Computed values

DFT-r2SCAN gives V₅Mo₄Ru (space group P4/mmm) a nearest-neighbour V–Mo distance of 2.62 angstrom and a nearest-neighbour V–Ru distance of 2.63 angstrom.
r²SCAN+U shifted to the HSE06 gap predicts that CrTaMoO₆ (space group C2/c) has a long-wavelength limit of the optical refractive index n∞ of 2.51, an ε∞ of 6.28, a real refractive index (589 nm) of 2.61, an optical anisotropy Δn in the long-wavelength limit of 0.167, a Δn at 589 nm of 0.386 and an E_onset (direct absorption, α = 1/μm) of 1.51 eV.
DFT-r2SCAN predicts that Mg₂Pd₃Zn (space group Cmmm) has a ΔHf of -0.68 eV per atom.
DFT-r2SCAN gives strontium gallate (space group P2₁) an elastic stiffness constant C46 of 0.7 GPa.
DFT-r2SCAN predicts that post-perovskite magnesium metagermanate (space group Cmcm) has a principal EFG component Vzz at the Mg site of 1.35 ×10²¹ V/m², a ηQ(Mg) of 0.15, an unsigned quadrupole coupling constant (QCC) of Mg of 6.49 MHz, a highest-frequency Mg NQR line of 1.94 MHz, a principal EFG component Vzz at the Ge site of 1.72 ×10²¹ V/m² and a ηQ(Ge) of 0.42.
DFT-r2SCAN predicts that Zr₂NiRuBi₂ (space group I-42d) has a shear modulus of 60.6 GPa, a modulus of elasticity of 157 GPa, a Poisson's ratio of 0.29, a density ρ of 9.96 g/cm3, a bulk modulus under hydrostatic loading of 127 GPa and a universal anisotropy of 0.08.
DFT-r2SCAN predicts that Ag5Au3S4 (space group P1) has an elastic stiffness constant C45 of 3.6 GPa, an elastic stiffness constant C46 of 3.4 GPa and an elastic stiffness constant C56 of 1.3 GPa.
DFT-r2SCAN predicts that Ac₂NpO₆ (space group Pnnm) has a me* along a of 5.5 m_e, an effective mass of electrons along the crystallographic c axis of 25 m_e and a me* along b of 47 m_e.
DFT-r2SCAN predicts that the 119Sn Mössbauer resonance in CrSnVO₆ (space group P4₂nm) has a δ(Sn) relative to CaSnO₃ or SnO₂ of 0.13 mm/s, a nuclear quadrupole splitting of Sn of 0.31 mm/s, a principal EFG component Vzz at the Sn site of -3.66 ×10²¹ V/m² and a ηQ(Sn) of 0.30.
DFT-r2SCAN predicts that silica (space group C2/m) has a ΔHf of -3.00 eV per atom. In experiments on SiO2 (α-quartz, P3121), the formation enthalpy is -911 kJ/mol, or -3.15 eV/atom (298 K).
r²SCAN+U predicts that Co2O(PO4) (space group C2/c) has a ⟨V_Bader⟩(Co) of 8.5 Å^3, a ⟨V_Bader⟩(P) of 2.8 Å^3 and a ⟨V_Bader⟩(O) of 13.3 Å^3.
DFT-r2SCAN predicts that Mg2Rh4GaSi (space group P4/mmm) has a ρλ product along the least favorable axis of 20.2 ×10⁻¹⁶ Ω m².